Calculated properties

With PET-OMat-S (machine-learned potential), we obtain for cadmium cyanamide (I4̄m2) a B_0 of 57 GPa.

Calculations on ordered Co₂Hf₀.₅Ti₀.₅Si₂ (Cmmm) with MACE-MPA-0 (machine-learned potential) yield a B_0 of 183 GPa.

Calculations on lanthanum scandate (P6̄m2) with GGA-PBEsol yield a B_0 of 117 GPa.

Calculations on ScInS₂ (R3m) with SG4 yield a B_0 of 52 GPa.

With GGA-PBEsol, we obtain for Y₄Cu₂LiAgC₂ (I4/mmm) a B_0 of 92 GPa.

Calculations on CaAl₂Sb₂ (R3̄m) with PET-OMAD-S (machine-learned potential) yield a B_0 of 48 GPa.

With GAM, we obtain for strontium yttrium oxide (Fd3̄m) a B_0 of 104 GPa.

With MACE-MPA-0 (machine-learned potential), we obtain for Ti₂TaSb (P4/mmm) a B_0 of 134 GPa.